ScF3(100) (6-fold coordinated site), reaction Sc* + 3 F* + CH4(g) → Sc vacancy + ScF2(CH3)(g) + HF(g) at a top Sc atom (originally bonded to 6 F), A = 1.62 nm² per surface cell by RPBE//r2SCAN+rVV10 (remark: r2SCAN+rVV10 missed its lab check on which materials etch; includes a rearrangement of the surface; the vacancy's form may be peculiar to r2SCAN+rVV10) => overall reaction energy per atom removed 6.77 eV
second transition state in the aqueous cleavage of the Ti-N bond of Ti(OH)3-NHTi(OH)3 (a cluster model of the oxidised surface of a nitride of Ti) by H2PO4⁻, 3 further explicit waters, etchant at 1 mol/L, a path on which the metal first binds the new group; at this point: Ti-N breaks by B3LYP-D4/C-PCM => Ti-N distance (bond to the leaving group) 3.326 Å, magnitude of the imaginary frequency 37 cm-1
product complex of the gas-phase silylation Ru(MeCp)2 + SiH4 → Ru(MeCp)(SiH3) + MeCpH, singlet; MeCpH: 1-methylcyclopentadiene by PBE0-D3(BJ)//ωB97X-D3(BJ) (remark: not checked against measurements) => enthalpy at 298 K relative to the separated reactants 30.8 kJ/mol
Xe–Ir pair (neutral atoms, isolated), lowest state identified, spin-unrestricted SCF by scalar-relativistic r2SCAN => expectation value of S² (2.6 Å apart) 3.76, expectation value of S² (2.8 Å apart) 3.76
dried a-SiO2 with strained, exposed Si atoms and 1.4 free OH groups per nm², F atom (bonded to Si of the surface; level with the adsorbate-free surface's top heavy atom) of reacted F2 (split into 2 × F (on Si)), areal coverage of 0.69 per square nanometer by HSE06 ΔSCF on r2SCAN+rVV10 geometries (remark: its lab check passed, but had no case like this; one small patch, and a learned potential made the glass; the surface is metastable, as it has a lower form; other products may be lower) => core-level F 1s binding energy (from the vacuum level of the adsorbate-free surface, calibrated to one measured line) 692.26 eV
Zn substituting for one Nb atom at a depth of 1.2 Å in Si-terminated NbSi2(10-12) by rev-vdW-DF2 (remark: this method missed its lab check on pure metals) => substitution energy (Zn taken from solid Zn, Nb returned to solid Nb) 1.75 eV, segregation energy (from the like site 4.1 Å deep, negative if this site is favored) -1.87 eV
gaseous AsHF2, name: difluoroarsine by r2SCAN-D4//ωB97X-D3(BJ) (remark: this method's mean absolute error is over its lab check's limit) => vertical ionization energy 11.06 eV
Sr–Te pair (neutral atoms, isolated), ΔE = E_pair − ΣE_atom, lowest electronic state identified by scalar-relativistic r2SCAN (remark: not checked against measurements) => interaction energy (2.2 Å apart) 0.279 eV, interaction energy (2.4 Å apart) -1.935 eV, interaction energy (2.6 Å apart) -2.863 eV
CuAl intermetallic (C2/m, No. 12), Mg_Cu, 4i Wyckoff site of Cu, closest atom Al at a distance of 2.38 Å, unit cell with β = 125° by PBEsol + defect scattering theory (remark: not checked against measurements) => residual resistivity in the dilute limit (averaged over directions) 2.14 μΩ cm per at.%
single Mo atom on free-standing monolayer 1H-MoSe2 with one Se of the top layer substituted by O by HSE06+rVV10 on r2SCAN+rVV10 geometries (remark: the same calculation in r2SCAN+rVV10 missed its lab check) => binding energy (at its deepest site, against the free atom, positive if bound) 2.59 eV, energy relative to the free atom (at the transition state for passing through) -0.48 eV, energy relative to an adatom on the pristine sheet (at its deepest site) -1.57 eV, energy relative to an adatom on the pristine sheet (at the transition state for passing through) 0.53 eV
polar orthorhombic (Pca21) Hf0.5Zr0.5O2 with Ce on 6.25% of the cation sites, clamped to the polar phase's (111) plane at +1% biaxial strain, in its own lowest orientation, one quasi-random Hf15Zr15Ce2O64 cell by r2SCAN meta-GGA (remark: not checked against measurements) => energy relative to the polar Pca21 film 0.0 meV per formula unit
H_i in a-In-Ga-Zn-O (In:Ga:Zn = 2:1:3), sample #3, 162 atoms by HSE06 (relaxed in HSE06) + transition-state theory with r2SCAN prefactors (remark: a learned potential made the glass; the activation energy is too high, to judge by measurements) => log10 of the defect's diffusivity in cm²/s (charge +1, at 100 °C) -17.4, log10 of the defect's diffusivity in cm²/s (charge +1, at 200 °C) -14.1, log10 of the defect's diffusivity in cm²/s (charge +1, at 300 °C) -11.8, log10 of the defect's diffusivity in cm²/s (charge +1, at 400 °C) -10.2
porous organosilicate glass (SiCOH) with two methyl groups to three Si (modelled as Si27C18O45H54), one H2O molecule, at one cell's lowest site, centred 2.37 Å from the nearest atom of the undisturbed glass, closest contact H to O 2.02 Å, at rest by r2SCAN+rVV10 (remark: the glass is a bond-switching model) => Bader charge of the molecule -0.01 e, longest bond length in the molecule 0.971 Å, largest displacement of an atom of the glass 0.18 Å, strain energy of the glass 0.03 eV
AlN(10-10), with one NH2 on each top Al and one H on each top N, band of the N-H stretch of weakly hydrogen-bonded NH bonded to three Al (6 modes per cell), 0.9 nm² cell by rev-vdW-DF2 => mean length of the stretching bonds 1.040 Å
amorphous Si3N4 surface with 4.3 NH2 nm⁻² and 4.3 NH nm⁻², C6H6 adsorbed, surface cell area 1.16 nm², p = 10 Pa by transition-state theory on HSE06-D3(BJ)//r2SCAN+rVV10 (remark: not checked against measurements; one patch of a glass that a learned potential made; the slab has a lower form) => log10 of the equilibrium fractional coverage by the intact molecule, ignoring reactions (250 °C) -5.5
CCHCCHC/Ni(111) by rev-vdW-DF2 (remark: this method missed its lab check) => formation energy (against CH4(g) and H2(g)) 6.32 eV